Computed values

| Crystal | Space group | Case | Theory | Remark | Principal value of A(⁴⁷Ti) with the smallest magnitude [MHz] | Principal titanium-47 hyperfine parameter of intermediate magnitude [MHz] | Principal value of A(⁴⁷Ti) with the largest magnitude [MHz] | Core contribution to A_iso(⁴⁷Ti) [MHz] |
|---|---|---|---|---|---|---|---|---|
| m-ZrO₂ | - | Ti atom occupying a Zr lattice site, charge -1, spin 1/2, about C1 symmetry, nucleus: Ti with 7 O at 2.03 to 2.34 Å, part of the defect and with the most spin | HSE | transition-metal guests' couplings missed their lab check; much of the isotropic part may be the PAW potential's error; the orbital term is left out, and may be large | 14.1 | 39.3 | 76.5 | 61.5 |
| tetragonal SrTiO3 | I4/mcm | Na on Sr's site next to Na on Sr's site, charge -1, spin 1/2, about C1 symmetry, nucleus: Ti with 6 O at 1.84 to 2.09 Å, 2.07 Å from the atom with the most spin, mean of 2 alike | HSE | this charge is never the stable one; some of the distortion may be the host's own | 2.84 | 3.41 | 3.56 | -1.28 |
| bixbyite In₂O₃ | Ia3̄ | complex formed by a Ti atom occupying an In lattice site and a N atom occupying an O lattice site, charge +3, spin 1/2, on the In site with 6 O at a mean 2.19 Å, about C1 symmetry, nucleus: Ti with 5 O at 1.94 to 2.00 Å and 1 N at 1.97 Å, part of the defect, 1.97 Å from the atom with the most spin | HSE | transition-metal guests' couplings missed their lab check | 2.76 | 3.44 | 4.20 | -1.73 |
| rutile TiO2 | P42/mnm | Ru on Ti's site, charge 0, spin 1, about D2h symmetry, nucleus: Ti with 6 O at 1.91 to 1.99 Å, 2.93 Å from the atom with the most spin, mean of 2 alike | HSE | hardly checked against measurements for such a metal | -0.06 | 0.39 | 0.55 | -0.07 |